DFT results

At the vdW-DF2 level, CF<sub>2</sub> on clean Ru(10-10) (molecular adsorption, coverage 1.09 nm⁻²) (remark: at best metastable, as a reacted form is lower in r2SCAN+rVV10) shows a closest bonding distance of adsorbate C to surface Ru of 2.10 Å.